Calculations on Zn solute at the Σ3 (112)[1-10] STGB in fcc Rh (Rh substitutional site, 0.5 Å off the boundary plane, 1 solute/0.71 nm²) with DFT-r2SCAN (remark: this method missed its lab check) yield an E_seg vs. substitutional solute in bulk Rh (E_seg < 0: segregation favored) of -0.08 eV.
With DFT-r2SCAN, we obtain for Mo at the Rh(111)/TaN(0001) coincidence interface with N-terminated WC-type TaN (one impurity atom per 1.00 nm², near-coincidence match of 16:13 surface cells, in-plane rotation 13.9°, misfit accommodated by straining TaN 1.5% and 1.5%) (remark: not checked against measurements; an idealized interface, with no sites tried inside the TaN) a ΔE_seg for the most stable segregation site, bulk Rh substitutional reference (negative = attractive) of -0.32 eV.